harmonic transition-state theory on RPBE//rev-vdW-DF2 predicts that the reaction Ru(cymene)(chd)* → Ru(cymene)* + chd* on Ru(0001) precovered with 7.5 O per nm² (1.59 nm² cell, chd: 1,3-cyclohexadiene, cymene: p-cymene) (remark: the path may rise further; only an estimate, as no saddle converged; may be too fast, as any rise to the separated fragments isn't counted) has a log10(s_r) at 300 °C, with s_r the reactive sticking coefficient without blocking by the layer of -19.1. harmonic transition-state theory on RPBE//rev-vdW-DF2 gives the reaction Ni(iPr-dad)2* → Ni(iPr-dad)* + iPr-dad* on Ni/Si-terminated NiSi(111) precovered with 2.6 Si per nm² (1.54 nm² cell, iPr-dad: 1,4-diisopropyl-1,4-diazabutadiene) (remark: the saddle has no imaginary mode on a rigid slab; the surface itself rearranges; DFT didn't follow the whole path; may be too fast, as any rise to the separated fragments isn't counted) a reactive sticking coefficient at 300 °C (log10) of -18.2. harmonic transition-state theory on rev-vdW-DF2 gives the reaction AlH3(N(CH3)3)* → AlH3* + N(CH3)3* on Rh(111) precovered with 2.5 Me-amd per nm² (1.57 nm² cell, Me-amd: N,N'-dimethylacetamidinate) (remark: this method missed its lab check on clean surfaces' barriers; no saddle, and the path may rise further; may be too fast, as any rise to the separated fragments isn't counted) a log10(s_r) at 300 °C, with s_r the reactive sticking coefficient without blocking by the layer of 0.0. harmonic transition-state theory on r²SCAN+rVV10//rev-vdW-DF2 predicts that CH3CH2OH* → CH3CH2O* + H* on EtCp-precovered Mo(110) (2.3 EtCp/nm²) (A = 1.75 nm²) (remark: the same calculation in rev-vdW-DF2 missed its lab check on clean surfaces' barriers; any barrier to entering the layer is left out) has a log10(s_r) at 300 °C, with s_r the reactive sticking coefficient without blocking by the layer of -0.3. harmonic transition-state theory on RPBE//rev-vdW-DF2 predicts that the reaction Ir(hfac)(CO)2* → Ir(CO)2* + hfac* on Ir(111) precovered with 5.6 CO per nm² (1.61 nm² cell, hfac: hexafluoroacetylacetonate) (remark: DFT didn't follow the whole path; may be too fast, as any rise to the separated fragments isn't counted) has a log10(s_r) at 300 °C, with s_r the reactive sticking coefficient without blocking by the layer of -34.5.